monoclinic CdMgO8W2 [P2], uniaxial strain ∥ [001]: +3.6%, transverse dimensions constant | PBE | mean electron effective mass 2.10 m_e
Sr4Nb2O9 [P-3m1] | PBE | mean electron effective mass 0.83 m_e
LiSe2O2Cl [Imm2] | PBE+D3(BJ) | mean electron effective mass 1.56 m_e
orthorhombic MoSTe3W [Pmc21], (001) plane strained biaxially by +2% | rev-vdW-DF2 | mean electron effective mass 0.62 m_e
SnSiGeO6 [P1], +2.4% biaxial strain in the (010) plane | LDA | mean electron effective mass 0.47 m_e
ScBN2 [Pna21] | LDA | mean electron effective mass 0.90 m_e
monoclinic N4Si2Zr [P21/m] | PBEsol (remark: doubtful) | mean electron effective mass 1.56 m_e
monoclinic GeO6SiTi [P2], (001) plane strained biaxially by -1% | PBEsol | mean electron effective mass 2.83 m_e
monoclinic HfO4Zr [Pc] | PBE (remark: doubtful) | mean electron effective mass 2.00 m_e
GaAl3N4 [P-43m] | SCAN (remark: doubtful: the result may have an error that comes from the set-up or the analysis) | mean electron effective mass 0.35 m_e
tetragonal CaHf2O6Sr [P4/mmm] | PW91 | mean electron effective mass 0.47 m_e
rhombohedral GaInSeTe [R3m] | LDA (remark: doubtful: the gap is so narrow that the bands may be inverted) | mean electron effective mass 0.05 m_e
monoclinic AsSb3Se3Te3 [Cm] | PBE+D3(BJ) (remark: doubtful: the gap is so narrow that the bands may be inverted) | mean electron effective mass 0.16 m_e
trigonal IPTi [P3m1] | r2SCAN+rVV10 (remark: doubtful) | mean electron effective mass 0.95 m_e
orthorhombic Mo2S3Se [Pmm2], (010) biaxial strain, ε_∥ = +3.6%, ε_⊥ = 0 | PBE+D3(BJ) (remark: doubtful: the gap is so narrow that the bands may be inverted) | mean electron effective mass 0.58 m_e
In2GaAlS6 [P-6m2] | PW91 | mean electron effective mass 0.10 m_e